Computed values

A surface Hf atom (bonded to 6 O, and to O of the adsorbate; 1.6 Å below the adsorbate-free surface's top heavy atom) beside intact adsorbed SiMe3(OEt) on HfO$_{2}$(-111) (monoclinic, hydroxylated, 2.3 terminal OH nm⁻² + 2.3 bridging OH nm⁻²) (coverage 0.76 per nm²) was studied in r²SCAN on r²SCAN+rVV10 geometries, where its initial-state Bader charge of Hf (no core hole) equals 2.68 e and its Q$_{Bader}$ of Hf (final state, incl. core-hole charge) equals 2.82 e.